DFT results

Task: estimate the r2SCAN meta-GGA result for Ti2TaIr3 (Pmma, orthorhombic).
Answer: optical dielectric constant (real part, 633 nm) 6.0 and Im(ε) at 633 nm 28

Q: What does r2SCAN meta-GGA give for Ti2In2C (R-3m, rhombohedral)?
A: The optical dielectric constant (real part, 633 nm) is 3.0 and the Im(ε) at 633 nm is 24.

Task: estimate the r2SCAN meta-GGA result for MgFePt6 (P4/mmm, tetragonal).
Answer: optical dielectric constant (real part, 633 nm) -14 and Im(ε) at 633 nm 31

Task: estimate the r2SCAN+rVV10 result for AuSnTe3 (P-1, triclinic).
Answer: optical dielectric constant (real part, 633 nm) 9.8 and Im(ε) at 633 nm 13